Simulation summary

orthorhombic HfMnGe$_{2}$ (space group #55) by r2SCAN → energy of formation -0.46 eV/atom
orthorhombic Mg$_{3}$ScS$_{4}$ (space group #65) by r2SCAN → shear modulus 51.0 GPa, Young's modulus 125 GPa, Poisson ratio 0.23, density 2.87 g/cm³, hydrostatic bulk modulus 76.4 GPa, universal anisotropy index 0.13
monoclinic Y$_{2}$Pd$_{2}$Ag$_{3}$ (space group #12) by r2SCAN → electrons per atom (filled shells, Y 4d) 2.0, band centre from the Fermi level (filled shells, Y 4d) -2.44 eV, electrons per atom (filled shells, Pd 4d) 9.3, band centre from the Fermi level (filled shells, Pd 4d) -3.28 eV, electrons per atom (filled shells, Ag 4d) 9.8, band centre from the Fermi level (filled shells, Ag 4d) -5.04 eV
chalcopyrite CuAlS$_{2}$ by r2SCAN → quadrupole coupling size (Al) 0.868 MHz, highest NQR line (Al) 0.260 MHz, field gradient Vzz (S) -3.76 ×10²¹ V/m², field gradient's asymmetry (S) 0.90, quadrupole coupling size (S) 6.30 MHz, highest NQR line (S) 3.55 MHz
monoclinic RbKNa$_{2}$Br$_{4}$ (space group #10) by r²SCAN+rVV10 → theoretical band gap 4.83 eV
Ba2Sr3As4 (space group P21/c) by r²SCAN+rVV10 → elastic constant (C44) 27.9 GPa, elastic constant (C55) 27.5 GPa, elastic constant (C66) 24.5 GPa, elastic constant (C15) 5.8 GPa, elastic constant (C25) 1.7 GPa, elastic constant (C35) 0.3 GPa
rhombohedral Zr$_{6}$InC (space group #148) by r2SCAN → states at the Fermi level per eV per atom of its element (Zr 4d) 0.69, states at the Fermi level per eV per atom of its element (In 5s) 0.007, states at the Fermi level per eV per atom of its element (In 5p) 0.19, states at the Fermi level per eV per atom of its element (C 2p) 0.16
monoclinic Sr$_{2}$Pd$_{3}$Ga$_{2}$ (space group #12) by r2SCAN → unscreened plasma energy of free electrons 4.20 eV, least unscreened plasma energy over polarisations 2.53 eV, lowest plasmon 10.64 eV, plasmonic quality −ε1/ε2 at 633 nm 0.49, sunlight absorbed by an opaque piece 42 %, daylight through a 10 nm film 43 %
tetragonal Mn$_{2}$Ni (space group #141) by r2SCAN → net moment 0.00 μB/atom
rhombohedral Ca$_{3}$YPt$_{8}$ (space group #160) by r2SCAN → unscreened plasma energy of free electrons 4.55 eV, plasmonic quality −ε1/ε2 at 633 nm 0.11, sunlight absorbed by an opaque piece 38 %, daylight through a 10 nm film 25 %, width of hyperbolic range 0.00 eV, mean interband ε2 from 800 to 2500 nm 33
trigonal GeSb$_{4}$Te$_{4}$ (space group #164) by r²SCAN+rVV10 → field gradient Vzz (Ge) 0.68 ×10²¹ V/m², field gradient's asymmetry (Ge) 0.00, quadrupole coupling size (Ge) 3.21 MHz, highest NQR line (Ge) 0.535 MHz
orthorhombic RbScF$_{4}$ (space group #63) by r²SCAN shifted to the HSE06 gap → onset of direct absorption at 1 per μm 9.23 eV, theoretical onset above band gap 0.69 eV, onset of direct absorption at 10 per μm 9.30 eV, direct absorption at 589 nm 0.00 per μm, efficiency of an ideal solar cell 0.5 μm thick by direct absorption 0.0 %
rhombohedral Na$_{4}$Ce$_{3}$MnSe$_{8}$ (space group #166) by r²SCAN+rVV10 → net moment 0.44 μB/atom
triclinic C$_{2}$H$_{7}$K$_{2}$NO$_{13}$V$_{2}$ (space group #2) by r²SCAN+U+rVV10 → energy above hull 447 meV/atom, density 2.45 g/cm³
orthorhombic Na$_{2}$PtO$_{2}$ (space group #71) by r2SCAN → elastic constant (C11) 246 GPa, elastic constant (C12) 25.2 GPa, elastic constant (C13) 57.5 GPa, elastic constant (C22) 140 GPa, elastic constant (C23) 33.5 GPa, elastic constant (C33) 123 GPa
CoPt6Zn5 (space group Immm) by r2SCAN → net moment 0.00 μB/atom